Computed values

r2SCAN+rVV10 gives a Ba dopant on a La site (Ba_La) in CoIr₃La₂Si₄ (space group P4̄m2) (1/6 substitution) (remark: doubtful: it includes the strain energy of another functional's geometry) a substitutional energy of 1.84 eV.
r2SCAN predicts that MnAl₃Zn₂S₈ (space group R3̄m) has an average DOS within approximately ±0.4 eV of the Fermi level of 0.132 states/eV per atom, a spin polarisation in the vicinity of the Fermi level of 99.96 % and a max. atomic spin moment m_s of 3.882 μ_B.
WC predicts that a (100) slab of TiMgLi₂O₄ (space group I4̄m2) (film 8.1 angstroms in thickness) has an electron affinity (EA) of 2.52 eV.
r2SCAN gives a neutral missing As atom (v_As) (site 3 of 5) in Ga₂InB₂As₅ (space group Cm) (30-atom supercell, referenced to the pure elements) an energy of formation of 3.29 eV.
r2SCAN+D3(BJ) gives a neutral missing Al atom (v_Al) (8-fold site) in Al₃Cu₂Ir₂Ru₃ (space group P1̄) (30-atom supercell, referenced to the pure elements) (remark: doubtful: it includes the strain energy of another functional's geometry) an energy of formation of 4.69 eV.
HSE03 predicts that a (010) slab of HfGeN₂O (space group Cc) (film 6.2 angstroms in thickness) (remark: doubtful: the cells may differ in a second way, such as a distortion that only some of them made, so their differences needn't come from the stated change) has a calculated energy band gap of 2.89 eV.
LDA predicts that O substituting for N (site 2 of 4) in NbW4CN4 (space group P3m1) (1 in 16) has an average DOS within approximately ±0.4 eV of the Fermi level of 0.322 states/eV per atom.
r2SCAN gives neutral N at an interstitial site (Nᵢ) in Rh₃V (space group P6₃/mmc) (simulation box of 24 atoms) an average DOS within approximately ±0.4 eV of the Fermi level of 0.725 states/eV per atom.
r2SCAN+D4 gives a (110) slab of Al₂Zn₃Mg₂ (space group C2/m) (film 11.1 angstroms in thickness) a calculated energy band gap of 0.00 eV.
LDA gives a (001) slab of TiCaF₆ (space group Fm3̄m) (film 8.2 angstroms in thickness) an ionization potential of 9.60 eV.
HSE06 predicts that K2Sr2Ge2O7 (space group P-3) has a ΔE_f of -2.07 eV per atom.
HSE06 gives V₃B₄ (space group Immm) an average DOS within approximately ±0.2 eV of the Fermi level of 0.298 states/eV per atom.